Simulation summary

| Formula | Space group | System | Theory | Result |
|---|---|---|---|---|
| scandium gallium aluminum nitride (ScGaAl2N4) | P-42m | uniaxial [001] strain of -4.5%, laterally clamped | AM05 | calculated Eg (direct) 3.496 eV |
| Cd3Hg2SeTe4 | R3m | - | HISS | calculated Eg (direct) 0.960 eV; hole conductivity effective mass (directional harmonic mean) 0.165 mₑ |
| GeZr2S3Se3 | P3m1 | +0.75% biaxial strain in the (10-10) plane | HISS | calculated Eg (direct) 1.667 eV |
| ZnHg3TeSe3 | Cm | - | HSE | calculated Eg (direct) 0.361 eV |